First-principles data

Formula & Symmetry & System & Functional & Remark & Result \\
\hline
a bilayer of GaSe-type Ga2SSe (S-Ga-Ga-Se from the bottom) on GaSe in AbbA BaaB stacking & - & sites lettered from the bottom, anions in capitals, strained to a common lattice & r2SCAN+rVV10 & not checked against measurements & interlayer spacing between the facing atomic planes 3.270 Å; electrostatic potential step (vacuum above minus below) 203.7 mV; interlayer shear mode of rigid layers 13.4 cm-1; interlayer breathing mode of rigid layers 26.2 cm-1; electron transfer from the lower layer to the upper 0.40 ×10¹² cm⁻² \\
ferroelectric orthorhombic hafnium oxide & - & Sc incorporated on the Hf sublattice adjacent to N incorporated on the O sublattice (ScHf–NO), charge +2, at a 3-fold site of O, C1 symmetry, local vibrational mode: the only one & r²SCAN & - & share of the mode's kinetic energy (on the defect's N) 0.65; share of the mode's kinetic energy (on an O 1.47 Å from the defect's N, the higher in share of 2 such) 0.20; share of the mode's kinetic energy (on an O 1.47 Å from the defect's N, the lower in share of 2 such) 0.14 \\
α-cristobalite SiO2(101) with 4.9 single silanols per nm² & - & etch step (*CH2)Si(CH3)3 + H2O(g) → *CH3 + Si(CH3)3(OH)(g) (H2O breaking the last Si-C back bond), 1.63 nm² cell & HSE06-D3(BJ)//r2SCAN+rVV10 with a ωB97M-V cluster correction & not checked against measurements & adsorption energy before reaction (negative if bound) -0.62 eV; reaction energy (from the separated reactants to the separated products) -0.70 eV; reaction energy (from the separated reactants to the adsorbed products, before desorption) -1.36 eV; desorption energy of the gaseous product 0.66 eV \\
4H-SiC & P63mc & Mg on Si's site next to P on C's site, in its lowest form at each charge & DD-r2SCAN & not checked against measurements & relaxation volume (charge 0) 17.6 Å³; slope of the formation energy with tensile biaxial strain in the (001) plane (charge 0) -558 meV/%; slope of the formation energy with tensile strain under uniaxial stress along [100] (charge 0, minimum over orientations) -248 meV/%; slope of the formation energy with tensile strain under uniaxial stress along [100] (charge 0, maximum over orientations) -210 meV/% \\
Si(100)-(2×1):OH,H (1 OH + 1 H per dimer, all OH on one side of the row) & - & reaction O-H* + Ta(NMe2)5 → O-Ta(NMe2)4* + HNMe2 (first ligand exchange), 1.18 nm² cell & r2SCAN+rVV10 & - & H-N distance at the transition state (a bond that the reaction forms) 1.54 Å; Ta-O distance at the transition state (a bond that the reaction forms) 2.42 Å; O-H distance at the transition state (a bond that the reaction breaks) 1.07 Å; Ta-N distance at the transition state (a bond that the reaction breaks) 2.15 Å \\
HfZrO4 & Pc & Ti on Hf's site next to Y on Hf's site, polar orthorhombic phase, Hf and Zr in alternate (001) planes, charge 0, spin 1/2, about C1 symmetry, nucleus: Zr with 7 O at 2.03 to 2.29 Å, 2.27 Å from the atom with the most spin & HSE & hardly checked against measurements for such a metal; a lower, rearranged state exists; the isotropic part is numerically unsure by about 3 MHz; the isotropic part lacks core polarization & isotropic ⁹¹Zr hyperfine coupling a 5.26 MHz \\
a-In–Ga–Zn–O with cation ratio In:Ga:Zn = 2:3:1 & - & In atom (bonded to 6 O at 2.05 to 2.30 Å), defect-free, quenched sample 4 & r2SCAN with semicore states & such values missed their lab check, which had only other elements; a learned potential made the glass; the sign means little, as η is near 1 & quadrupole coupling C_Q of ¹¹⁵In -216 MHz \\
Langmuir–Hinshelwood step HCOOH* + F* → HCOO* + HF* on the (111) surface of Rh precovered with 9.9 F per nm² & - & 1.01 nm² cell & optB88-vdW//rev-vdW-DF2 & the same calculation in rev-vdW-DF2 missed its lab check on clean surfaces' barriers; only an estimate, as no saddle converged; the clean surface's value is doubtful; it binds differently on the clean surface & energy of the transition state less that on the clean surface, both relative to the gas 0.80 eV \\